DFT results

- CdCu₂GeS₂Se₂ (Fmm2): LDA energy of formation -0.4 eV/atom
- sodium rhodium sulfide NaRhS₂ (P3̄m1): PBEsol mean electron mass 0.36 m_e
- strontium silver sulfide SrAg₂S₂ (P3̄m1): PBEsol elastic constant C13 44.79 GPa, elastic constant C33 102.5 GPa, elastic constant C44 22.81 GPa, Poisson's ratio (Hill average) 0.321, longitudinal speed of sound in a polycrystal 4.207 km/s, transverse speed of sound in a polycrystal 2.159 km/s
- TiAg₄Te₂S₂ (C2): LDA (remark: doubtful: it includes the strain energy of another functional's geometry) energy of mixing from Ag4TiTe4 and Ag4TiS4 in the I-42m structure 2.522 meV/atom
- Ru₄Ni₂AlIn₅ intermetallic (I4/mmm): MACE-MPA-0 (machine-learned potential) lowest optical phonon at the zone centre (negative if imaginary) 57.75 cm⁻¹
- Mg2Zn3S5 (R3m), +3.38% shear strain between [1-100] and [11-20]: r2SCAN energy relative to the unstrained cell 2.107 meV/atom, shear stress 0.961 GPa
- KCsO₂Cl (Cm): HSE06 energy of formation -1.1 eV/atom
- lanthanum scandium sulfide La₃ScS₆ (P3m1): PET-OMAD-S+D3(BJ) (machine-learned potential) energy of formation -2.0 eV/atom